DFT results

| compound | symmetry | case | method | result |
|---|---|---|---|---|
| Hf5Zr3Pt2Cu2 | Cm | at 6 GPa | r²SCAN | longest distance from Cu to its first shell of neighbours 3.220 Å; change in volume -3.917 % |
| Cu3Ag2Sn | Amm2 | - | r²SCAN | longest distance from Cu to its first shell of neighbours 3.018 Å |
| Cu₂Sn₂Te₃ | P2₁/c, monoclinic | pressurized to 4 GPa | PBEsol | longest distance from Cu to its first shell of neighbours 2.847 Å; change in volume -7.728 % |
| Ba₂Cu₃FeGa₁₀ | Cm, monoclinic | pressurized to 7.5 GPa | r²SCAN | longest distance from Cu to its first shell of neighbours 2.570 Å; change in volume -8.746 % |
| TiAl3Cu12 | Fmm2 | +1% uniaxial strain along [100] | r²SCAN | longest distance from Cu to its first shell of neighbours 2.664 Å; mean transverse strain -0.234 % |
| Ag₅Cu | Cmmm, orthorhombic | under biaxial strain of -3% in the (001) plane | r²SCAN | longest distance from Cu to its first shell of neighbours 2.879 Å; strain normal to the (001) plane 4.353 % |
| monoclinic Cu₂S₃Si | Cc, monoclinic | under biaxial strain of +1.5% in the (001) plane | HSE06 | longest distance from Cu to its first shell of neighbours 2.422 Å; strain normal to the (001) plane -0.892 % |
| La2Cu2O5 | Pbam | +1.6% biaxial strain in the (100) plane | r²SCAN | longest distance from Cu to its first shell of neighbours 1.979 Å; strain normal to the (100) plane -1.615 % |
| CaCuGe₃Pd₂Sr | P1, triclinic | [001] axis strained uniaxially by +1% | r²SCAN | longest distance from Cu to its first shell of neighbours 2.424 Å; mean transverse strain -0.483 % |
| CuInTe2 | Pmn21 | -3% biaxial strain in the (001) plane | r²SCAN | longest distance from Cu to its first shell of neighbours 2.606 Å; strain normal to the (001) plane 3.596 % |
| Cu₃Ti₂ | Cmcm, orthorhombic | - | r²SCAN | longest distance from Cu to its first shell of neighbours 2.835 Å |
| Ag₂Al₃Cu₃Ni₂ | Cm, monoclinic | pressurized to 3 GPa | r²SCAN | longest distance from Cu to its first shell of neighbours 2.923 Å; change in volume -2.197 % |